First-principles data

With r2SCAN+rVV10, we obtain for ordered Hg$_{0.5}$Cd$_{0.5}$S (R-3m) a mean Bader basin volume V$_{Bader}$ of Hg of 32.5 Å³, a mean Bader basin volume V$_{Bader}$ of Cd of 16.9 Å³ and a mean Bader basin volume V$_{Bader}$ of S of 27.2 Å³. With r²SCAN, we obtain for V$_2$FeCoIr$_2$Al$_2$ (P-4m2) a mean Bader basin volume V$_{Bader}$ of V of 9.2 Å³, a mean Bader basin volume V$_{Bader}$ of Fe of 13.0 Å³, a mean Bader basin volume V$_{Bader}$ of Co of 13.4 Å³, a mean Bader basin volume V$_{Bader}$ of Ir of 24.5 Å³ and a mean Bader basin volume V$_{Bader}$ of Al of 5.1 Å³. With r2SCAN+rVV10, we obtain for TlPbGeCl$_5$ (C2/c) a mean Bader basin volume V$_{Bader}$ of Tl of 32.7 Å³, a mean Bader basin volume V$_{Bader}$ of Pb of 24.6 Å³, a mean Bader basin volume V$_{Bader}$ of Ge of 18.8 Å³ and a mean Bader basin volume V$_{Bader}$ of Cl of 32.0 Å³. With r²SCAN, we obtain for Au2Ga3 (P-3m1) a mean Bader basin volume V$_{Bader}$ of Au of 24.0 Å³ and a mean Bader basin volume V$_{Bader}$ of Ga of 15.6 Å³. Calculations on MgNi2Bi4 (Cmcm) with r2SCAN+rVV10 yield a mean Bader basin volume V$_{Bader}$ of Mg of 7.1 Å³, a mean Bader basin volume V$_{Bader}$ of Ni of 14.9 Å³ and a mean Bader basin volume V$_{Bader}$ of Bi of 32.7 Å³. Calculations on Y$_6$Zn$_5$Ge (Cmmm) with r²SCAN yield a mean Bader basin volume V$_{Bader}$ of Y of 17.4 Å³, a mean Bader basin volume V$_{Bader}$ of Zn of 26.8 Å³ and a mean Bader basin volume V$_{Bader}$ of Ge of 32.0 Å³. With r²SCAN, we obtain for Nb$_2$V$_3$Ga (P6$_3$/mmc) a mean Bader basin volume V$_{Bader}$ of Nb of 16.9 Å³, a mean Bader basin volume V$_{Bader}$ of V of 13.2 Å³ and a mean Bader basin volume V$_{Bader}$ of Ga of 16.8 Å³. Calculations on Ti$_2$VFe (P4/mmm) with r²SCAN yield a mean Bader basin volume V$_{Bader}$ of Ti of 11.0 Å³, a mean Bader basin volume V$_{Bader}$ of V of 17.1 Å³ and a mean Bader basin volume V$_{Bader}$ of Fe of 18.2 Å³. Calculations on LaPd2Sn (P63/mmc) with r²SCAN yield a mean Bader basin volume V$_{Bader}$ of La of 21.8 Å³, a mean Bader basin volume V$_{Bader}$ of Pd of 21.7 Å³ and a mean Bader basin volume V$_{Bader}$ of Sn of 23.9 Å³. With r2SCAN+rVV10, we obtain for RbMnP$_2$Se$_7$ (P1) a mean Bader basin volume V$_{Bader}$ of Rb of 28.4 Å³, a mean Bader basin volume V$_{Bader}$ of Mn of 11.6 Å³, a mean Bader basin volume V$_{Bader}$ of P of 14.9 Å³ and a mean Bader basin volume V$_{Bader}$ of Se of 32.5 Å³. With r²SCAN, we obtain for V$_{10}$Si$_6$C (P-31m) a mean Bader basin volume V$_{Bader}$ of V of 10.0 Å³, a mean Bader basin volume V$_{Bader}$ of Si of 16.4 Å³ and a mean Bader basin volume V$_{Bader}$ of C of 10.8 Å³. Calculations on Cu$_2$PdF$_6$ (C2/c) with r2SCAN+U yield a mean Bader basin volume V$_{Bader}$ of Cu of 11.6 Å³, a mean Bader basin volume V$_{Bader}$ of Pd of 16.7 Å³ and a mean Bader basin volume V$_{Bader}$ of F of 14.2 Å³. Calculations on La$_2$B$_3$Br (P-6m2) with r²SCAN yield a mean Bader basin volume V$_{Bader}$ of La of 24.1 Å³, a mean Bader basin volume V$_{Bader}$ of B of 11.1 Å³ and a mean Bader basin volume V$_{Bader}$ of Br of 32.9 Å³. Calculations on K$_2$Zn$_2$BiAs (P-6m2) with r2SCAN+rVV10 yield a mean Bader basin volume V$_{Bader}$ of K of 22.4 Å³, a mean Bader basin volume V$_{Bader}$ of Zn of 22.5 Å³, a mean Bader basin volume V$_{Bader}$ of Bi of 45.7 Å³ and a mean Bader basin volume V$_{Bader}$ of As of 39.8 Å³. Calculations on ZnMoO4 (P21/c) with r²SCAN yield a mean Bader basin volume V$_{Bader}$ of Zn of 9.8 Å³, a mean Bader basin volume V$_{Bader}$ of Mo of 10.6 Å³ and a mean Bader basin volume V$_{Bader}$ of O of 15.8 Å³. Calculations on La$_6$Pd$_2$PtN (P2$_1$/c) with r²SCAN yield a mean Bader basin volume V$_{Bader}$ of La of 26.6 Å³, a mean Bader basin volume V$_{Bader}$ of Pd of 33.9 Å³, a mean Bader basin volume V$_{Bader}$ of Pt of 32.8 Å³ and a mean Bader basin volume V$_{Bader}$ of N of 16.0 Å³. Calculations on Li$_5$Hg$_3$ (Cmmm) with r²SCAN yield a mean Bader basin volume V$_{Bader}$ of Li of 3.8 Å³ and a mean Bader basin volume V$_{Bader}$ of Hg of 40.2 Å³. Calculations on fergusonite-type europium tantalate with r²SCAN yield a mean Bader basin volume V$_{Bader}$ of Eu of 14.3 Å³, a mean Bader basin volume V$_{Bader}$ of Ta of 9.6 Å³ and a mean Bader basin volume V$_{Bader}$ of O of 13.1 Å³. Calculations on SrBiBSe$_4$ (C2/m) with r2SCAN+rVV10 yield a mean Bader basin volume V$_{Bader}$ of Sr of 20.5 Å³, a mean Bader basin volume V$_{Bader}$ of Bi of 25.8 Å³, a mean Bader basin volume V$_{Bader}$ of B of 6.9 Å³ and a mean Bader basin volume V$_{Bader}$ of Se of 33.2 Å³. With r²SCAN, we obtain for Sc$_5$IrAu$_4$ (P4/mmm) a mean Bader basin volume V$_{Bader}$ of Sc of 10.7 Å³, a mean Bader basin volume V$_{Bader}$ of Ir of 26.1 Å³ and a mean Bader basin volume V$_{Bader}$ of Au of 27.1 Å³. With r2SCAN+rVV10, we obtain for ordered Rb$_{0.5}$K$_{0.5}$Br (R-3m) a mean Bader basin volume V$_{Bader}$ of Rb of 29.3 Å³, a mean Bader basin volume V$_{Bader}$ of K of 22.3 Å³ and a mean Bader basin volume V$_{Bader}$ of Br of 48.5 Å³. With r²SCAN, we obtain for HfZrCO (R3m) a mean Bader basin volume V$_{Bader}$ of Hf of 11.6 Å³, a mean Bader basin volume V$_{Bader}$ of Zr of 12.3 Å³, a mean Bader basin volume V$_{Bader}$ of C of 13.5 Å³ and a mean Bader basin volume V$_{Bader}$ of O of 12.3 Å³. Calculations on Pd$_{12}$Cu$_6$Sn (R-3) with r²SCAN yield a mean Bader basin volume V$_{Bader}$ of Pd of 15.5 Å³, a mean Bader basin volume V$_{Bader}$ of Cu of 11.5 Å³ and a mean Bader basin volume V$_{Bader}$ of Sn of 14.5 Å³. With r2SCAN+U+rVV10, we obtain for BaCo$_2$Cl$_6$ (C2/c) a mean Bader basin volume V$_{Bader}$ of Ba of 26.4 Å³, a mean Bader basin volume V$_{Bader}$ of Co of 13.2 Å³ and a mean Bader basin volume V$_{Bader}$ of Cl of 32.2 Å³.